Computed values

HISS predicts that O at an interstitial site in amorphous In-Zn oxide (In:Zn = 1:3 at. ratio) (at a site where it rests at charge 0 as a peroxide ion, with O bonded to Zn at 2.01 Å, Zn at 2.09 Å, In at 2.21 Å, and O bonded to Zn at 1.97 Å, In at 2.15 Å) (remark: a learned potential made the glass; not checked against measurements, and a related check on crystals missed; one site in one model) has an Ec − ε(0/2−) of 0.79 eV and an ε(0/2−) − Ev of 2.25 eV. DD-PBE0 gives H at an interstitial site in amorphous In-Nb oxide (In:Nb = 5:1 at. ratio) (mean value over the sites) (remark: a learned potential made the glass; not checked against measurements; single trapped electrons weren't searched, and may be lower in hybrids; some of its traps are shallow in r2SCAN, and may ionise in a larger cell) an Ec − ε(+/−) of -0.19 eV and a (+1/-1) charge transition level below the conduction band minimum, after any downhill hop in each charge state of -0.16 eV. HSE06 gives oxygen interstitial (O_i) in a-In-Ga-Zn-O with In:Ga:Zn = 4:1:1 (where the defect of charge 0 is a peroxide species, first O coordinated to Zn at 2.01 Å and In at 2.21 and 2.65 Å, second to In at 2.20 and 2.26 Å) (remark: a learned potential made the glass; not checked against measurements, and a related check on crystals missed; the RPA puts such levels lower in energy; one site in one model; includes a lasting rearrangement of the glass) an Ec − ε(0/2−) of 0.41 eV. DD-PBE0 gives F on O's site in amorphous Ga-Zn oxide (Ga:Zn = 1:2) (at an O site originally bonded to Ga at 1.77 Å, Zn at 1.90 Å, Zn at 1.96 Å) (remark: a learned potential made the glass; not checked against measurements; one site in one model; the ion has left its site, so it's more like an interstitial near a neutral vacancy) an Ec − ε(+/−) of 0.07 eV. HSE06 (relaxed in HSE06) predicts that H_i in amorphous Ga₂O₃ (mean value over the sites) (remark: a learned potential made the glass; not checked against measurements; the RPA puts such levels lower in energy) has a (+1/-1) transition level below the conduction band minimum (only hydride configurations counted for charge -1) of -0.14 eV. HSE06 gives H at an interstitial site in amorphous In-Mg oxide (In:Mg = 5:1 at. ratio) (sample-averaged value) (remark: a learned potential made the glass; not checked against measurements; the RPA puts such levels lower in energy; some of its traps are shallow in r2SCAN, and may ionise in a larger cell) a depth of the thermodynamic transition level ε(+1/-1) below the CBM, using the most stable site for each charge of -0.95 eV. r2SCAN+rVV10 + SOC predicts that an adatom of Cs on free-standing monolayer h-BN (remark: the electrons may not be bound; the conduction band edge is a weakly bound state; such values missed their lab check) has an Ec − ε(+/0) of 2.14 eV. DD-PBE0 gives hydrogen interstitial (H_i) in a-In-Al-Zn-O with In:Al:Zn = 3:1:2 (154-atom supercell, sample 6) (remark: a learned potential made the glass; not checked against measurements) a level depth EC − ε(+1/-1) with each charge at its own most stable site (charge -1 limited to the hydride form) of -0.44 eV and a depth of the thermodynamic transition level ε(+1/-1) below the CBM, using the most stable site for each charge of -0.09 eV. r2SCAN gives hydrogen interstitial (H_i) in a-In-Si-Zn-O with In:Si:Zn = 3:1:2 (sample-averaged value) (remark: a learned potential made the glass; not checked against measurements; the RPA puts such levels lower in energy) a level depth EC − ε(+1/-1) with each charge at its own most stable site (charge -1 limited to the hydride form) of -0.90 eV. DD-RSH-CAM gives a C interstitial defect in 2H-MoSe₂ (remark: a lower state may be missing; a charge may not be stable; this method missed its lab check) an Ec − ε(−/2−) of 0.39 eV. r2SCAN predicts that O at an interstitial site in amorphous Ga-Zn oxide (Ga:Zn = 1:1 at. ratio) (site that relaxes to a peroxide ion in charge state 0, with one O bonded to two Ga at 1.92 and 1.93 Å and the second O to two Zn at 2.04 and 2.13 Å) (remark: a learned potential made the glass; not checked against measurements, and a related check on crystals missed; a single hole may be bound too weakly; one site in one model; may include the glass's own relaxation; includes a lasting rearrangement of the glass; a lower form of another sort isn't counted; the holes would rather be in the valence band) has an Ec − ε(−/2−) of 1.66 eV and an ε(−/2−) − Ev of -0.06 eV. HSE06 predicts that oxygen interstitial (O_i) in a-In-Ga-Zn-O with In:Ga:Zn = 1:2:1 (at a site where it rests at charge 0 as a peroxide ion, with O bonded to In at 2.11 Å, Zn at 2.11 Å, and O bonded to Ga at 1.85 Å, In at 2.32 Å) (remark: a learned potential made the glass; not checked against measurements, and a related check on crystals missed; a single hole may be bound too weakly; one site in one model) has an Ec − ε(0/−) of 1.21 eV, an ε(0/−) − Ev of 1.65 eV and an ε(−/2−) − Ev of 1.34 eV. r2SCAN gives interstitial O in amorphous In-Zn oxide (In:Zn = 2:1) (at a site where it rests at charge 0 as a peroxide ion, with O bonded to In at 2.21 Å, In at 2.27 Å, In at 2.27 Å, and O bonded to In at 2.09 Å, In at 2.36 Å, In at 2.64 Å) (remark: a learned potential made the glass; not checked against measurements, and a related check on crystals missed; a single hole may be bound too weakly; one site in one model; includes a lasting rearrangement of the glass) an Ec − ε(0/−) of 0.77 eV, an Ec − ε(−/2−) of 0.56 eV, an ε(0/−) − Ev of 0.17 eV and an ε(−/2−) − Ev of 0.39 eV. r2SCAN gives F_O in amorphous In-Zn oxide (In:Zn = 1:5) (site: O, original coordination: 4 Zn (1.96, 1.99, 2.01, 2.09 Å)) (remark: a learned potential made the glass; not checked against measurements; one site in one model; one of its charges may have a lower form; in a larger cell the conduction band may take its electrons; includes a lasting rearrangement of the glass) an Ec − ε(+/−) of -1.55 eV. r2SCAN predicts that F_O in amorphous Ga-Zn oxide (Ga:Zn = 1:5) (at an O position whose bonds measured 1.80 and 1.82 Å to Ga and 1.96 Å to Zn before the defect was introduced) (remark: a learned potential made the glass; not checked against measurements; one site in one model; one of its charges may have a lower form; the ion has left its site, so it's more like an interstitial near a neutral vacancy; includes a lasting rearrangement of the glass) has an Ec − ε(+/−) of -0.88 eV. HSE06 predicts that interstitial O in amorphous InGaZnO4 (at a site where it rests at charge 0 as a peroxide ion, with O bonded to Ga at 2.00 Å, Zn at 2.28 Å, and O bonded to Ga at 1.93 Å, Zn at 2.14 Å, In at 2.43 Å) (remark: a learned potential made the glass; not checked against measurements, and a related check on crystals missed; the RPA puts such levels lower in energy; one site in one model) has an Ec − ε(0/2−) of 1.01 eV. r2SCAN gives H at an interstitial site in amorphous In-Sn oxide (In:Sn = 1:1 at. ratio) (mean value over the sites) (remark: a learned potential made the glass; not checked against measurements; the RPA puts such levels lower in energy) a (+1/-1) transition level below the conduction band minimum (only hydride configurations counted for charge -1) of -1.64 eV.